First-principles data

SiO2(101) surface (α-cristobalite) bearing 4.9 OH/nm² as single silanols, reaction O-Ru(C5H5)* + HCOOH → O-Ru(O2CH)* + CpH (co-reactant's ligand exchange; following O-H* + RuCp2 → O-Ru(C5H5)* + CpH; the grafted Ru is bonded to one O and one OH of the surface), 1.63 nm² surface cell by r2SCAN+rVV10 (remark: other bonds change too) → zero-point correction to the reaction energy (from the separated reactants to the separated products) -0.04 eV
Si(111) with one H on each top Si atom, etch step (*Si)3SiH + H2O2(g) → (*Si)3Si(OH) + H2O(g) (H2O2 replacing H), 1.15 nm² surface cell by r2SCAN+rVV10 → zero-point correction to the reaction energy (from the separated reactants to the separated products) 0.02 eV
otherwise H-covered Si(001)-2×1, reaction BH3(g) → BH2* + H* (dissociative adsorption; BH2 goes to the Ge atom and H to the Si atom) at the two atoms of one dimer (bare Si and bare Ge), 2.36 nm² cell by r2SCAN+rVV10 (remark: other bonds change too) → zero-point correction to the reaction energy (from the separated reactants to the product) 0.08 eV